Calculated properties

- reduced-density amorphous InGaZnO₄ (ρ = 4.75 g cm⁻³), O atom (bonded to 1 In and 2 Ga; 2.89 Å from the defect) at an O vacancy (charge 0; the missing O was bonded to 2 Ga and 1 Zn; nearest metals Zn at 1.3 Å, Ga at 1.6 Å, Ga at 1.7 Å, Ga at 3.5 Å and In at 3.8 Å): LAK on r2SCAN geometries (remark: such values missed their lab check; a learned potential made the glass) ¹⁷O NMR quadrupolar coupling parameter C_Q 5.26 MHz
- non-crystalline In-Ga oxide of metal composition In:Ga = 1:2, O atom (bonded to 3 Ga at 1.83 to 2.08 Å), no defects, quench #2: r2SCAN (remark: such values missed their lab check; a learned potential made the glass) ¹⁷O NMR quadrupolar coupling parameter C_Q 3.99 MHz, quadrupole asymmetry parameter η 0.25